According to r2SCAN ΔSCF on r2SCAN+rVV10 geometries, a surface Mo atom (bonded to 10 Mo, and to C of the adsorbate; level with the adsorbate-free surface's top heavy atom; one of 3 alike) beside reacted ZnMe2 (split into CH3Zn (on Mo) and CH3 (on Mo)) on clean (110) surface of molybdenum (coverage 0.89 per nm²) (remark: its lab check passed, but had no case like this; other products may be lower) has a core-level Mo 3d5/2 binding energy (from the Fermi level, calibrated to one measured line) of 227.76 eV, a core-level Mo 3d5/2 binding-energy shift (relative to the substrate's own line) of -0.13 eV, an initial-state part of the Mo 3d5/2 shift (relative to the substrate's own line) of 0.01 eV and a final-state (screening) part of the Mo 3d5/2 shift (relative to the substrate's own line) of -0.14 eV.